DFT results

monoclinic OsGdSr2O6 [C2/m]; r2SCAN; ΔHf -2.70 eV atom⁻¹
Ti3AlO [Pm-3m]; r2SCAN; bare plasma frequency ωpl 3.38 eV; rms electron group velocity at EF 2.50 ×10⁵ m/s; bulk resistivity × electron mean free path 11.6 ×10⁻¹⁶ Ω m²; spin polarization of the current 4 %
monoclinic C10H10N8 [P2_1/c]; r²SCAN+rVV10 shifted to the HSE06 gap; long-wavelength limit of the optical refractive index n∞ 2.04; optical permittivity ε_opt 4.18; index of refraction n for 589 nm light 2.72; long-wavelength Δn 0.596; birefringence (λ = 589 nm) 1.650; energy at which direct absorption first reaches 1 per micrometre 2.15 eV
BaNiUS4 [P-1]; r²SCAN shifted to the HSE06 gap; principal refractive index at 589 nm (17° from a) 2.96; refractive index at 589 nm in a direction 43° from the b axis 3.19; refractive index at 41° from [001] at a wavelength of 589 nm 3.05
orthorhombic AlY2Ge3 [Pnma]; r2SCAN; D(EF) 0.35 per eV per atom
K2NaV3F12 [R-3]; r²SCAN+U; μ_0M_s 0.25 T
orthorhombic SnIn3Au12 [Pmm2]; r2SCAN; avg. Bader charge (Au) -0.30 e; avg. Bader charge (In) 0.94 e; avg. Bader charge (Sn) 0.83 e
tetragonal PdNiSr2N [P4/mmm]; r2SCAN; lightness (L*) 76; CIELAB a* (+ red, − green) -2; b* coordinate in CIELAB colour space -1; chroma C* 3